First-principles data

Within PET-OMAD-S (machine-learned potential), ScAlRh2 (space group P4/mmm) (remark: doubtful: the cell and its end members may not have kept one structure) is found to have a mixing enthalpy with respect to Pm-3m ScRh3 and Pm-3m ScAl3 of -511.1 meV per atom.